VW2 (Fmmm) by r²SCAN → net magnetic moment μ 0.00 μB per atom
Mn2NbSi (Fm-3m) by r2SCAN+rVV10 (remark: the magnetic order is undecided) → net magnetic moment μ 0.25 μB per atom
FSe2Y (Imma) by r2SCAN+rVV10 → net magnetic moment μ 0.00 μB per atom
Zn4SnO5 (Iba2) by r2SCAN+rVV10 → net magnetic moment μ 0.00 μB per atom
BiCo5Ti (P3) by r²SCAN (remark: the magnetic order is undecided) → net magnetic moment μ 1.06 μB per atom
AlCu5O3S (Pca21) by r2SCAN+rVV10 → net magnetic moment μ 0.00 μB per atom
1T-HfTe2 by r2SCAN+D4 → net magnetic moment μ 0.00 μB per atom
Mn3P2 (Cmcm) by r2SCAN+rVV10 → net magnetic moment μ 0.00 μB per atom